Simulation summary

PET-OMat-S (machine-learned potential) predicts that rhombohedral Ti₃HfCN₃ (R3m, no. 160) has a bulk modulus B of 255 GPa.
TPSS gives monoclinic TaVTe₄Se₄ (P2, no. 3) a magnetization M of 0.07 μB per atom.